Calculated properties

According to AM05, CoNi3Ge2Si2 (space group Pm) (+6.75% shear strain between [001] and [010]) has a DOS within ~0.2 eV of EF of 0.303 states/eV per atom.
According to rev-vdW-DF2, NbW2MoS5Te3 (space group Pm) (-1% biaxial strain in the (001) plane) has a volume per atom of 20.6 Å³ per atom.
At the optB86b-vdW level, ScMn6Sn6 (space group P6/mmm) (spins alternating (10-11) planes) (remark: doubtful: it includes the strain energy of another functional's geometry) shows a ΔE vs. FM start of 158.3 meV per Mn atom.
According to DFT-r2SCAN, NiAs-type CrTe (spins ferromagnetic) has a magnetic moment per atom of 1.97 Bohr magnetons per atom. Experiment gives CrTe (NiAs type, P63/mmc) a saturation moment per atom of 1.15 μB.
At the DFT-r2SCAN level, a 2D sheet of Mo3S4Se2 (-1% biaxial strain in its plane) (remark: doubtful) shows an ionization potential of 6.19 eV.
According to GW (G0W0@PBE), c-Si has a calculated band gap Eg of 1.12 eV. In experiments on Si (Fd-3m), the band gap is 1.12 eV (cubic, 298 K).
At the MACE-MPA-0 (machine-learned potential) level, Mg4TiSiO8 (space group F-43m) shows a lowest optical phonon frequency at Γ (imaginary shown as negative) of 174.3 cm-1.
At the HSE06@PBE level, Ga2LuAlO6 (space group R3) (+2% uniaxial strain along [0001]) shows a calculated direct band gap of 5.211 eV.
According to DFT-PBE, WTaS3Se (space group P3m1) has a DOS within ~0.2 eV of EF of 0.408 states/eV per atom.
According to HSE06@PBE, Sn3S2Se4 (space group R3) (at 0.5 GPa) has a calculated direct band gap of 1.496 eV.
According to r2SCAN+D3(BJ), ordered InAl0.75Ga0.25O3 (space group R3) has a heat of formation of -2.41 eV per atom.
At the DFT-PBE level, Ba2FeNbO6 (space group Amm2) (-1.5% biaxial strain in the (001) plane, other dimensions held) shows a magnetic moment per atom of 0.41 Bohr magnetons per atom.
According to DFT-r2SCAN, B2 RuAl has a DOS within ~0.2 eV of EF of 0.762 states/eV per atom, a mean Fermi speed of 5.770 10⁵ m/s and a m.p. of 2647 K. Measurements on RuAl (Pm-3m) find a melting point of 2300 K (CsCl type).
At the DFT-PBE level, LaFe9P5 (space group P63/mmc) shows a length of lattice vector a of 6.713 angstrom and a c of 9.998 angstrom.
At the LDA+SOC level, TiRh (space group P4/mmm) (-2% biaxial strain in the (110) plane) shows a DOS within ~0.2 eV of EF of 1.269 states/eV per atom and a mean Fermi speed of 3.482 10⁵ m/s.
According to DFT-PBE, Cd4S3Se (space group Pmm2) (+0.8% biaxial strain in the (001) plane) has a longest Cd bond length in the first coordination shell of 2.673 angstrom and a perpendicular strain ε⊥ along the (001) normal of -1.131 %.